* C₇H₇BrO₄ in P-1: r²SCAN+D4 (remark: doubtful) electron band mass 7.71 m₀
* C₁₀H₆Se₂ in P-1: DFT-LDA electron band mass 1.53 m₀
* Al₃BN₄ in R3m: hybrid DFT (HSE06) electron band mass 0.38 m₀
* Ca₃In₃Si₂TaO₁₄ in P321: DFT (PBEsol) electron band mass 0.48 m₀
* C₂H₇N₃O₂ in P-1: rVV10 electron band mass 3.36 m₀
* PbBi₂Te₂Se₂ in P2/m, +3% uniaxial strain along [100]: r²SCAN+rVV10 electron band mass 0.26 m₀
* C₃H₉ClSn in P2₁/m: r²SCAN+D3(BJ)-ATM electron band mass 0.58 m₀
* C₆H₃Cl₃ in C2/c, -1.6% biaxial strain in the (001) plane: r²SCAN+D3(BJ) electron band mass 3.57 m₀